In2CuAsTe2 (space group I-4m2) / r2SCAN+rVV10 / formation energy per atom: -0.34 eV atom⁻¹
BaCa2As2O8 (space group R-3) / r²SCAN / atomic volume: 13.5 Å³ per atom
YBi12Sc11O48 (space group C2) / r2SCANh / atomic volume: 12.6 Å³ per atom
tricopper arsenide (010) surface (space group Pmmn) / RPBE / DFT (RPBE) adsorption energy for S*: -0.861 eV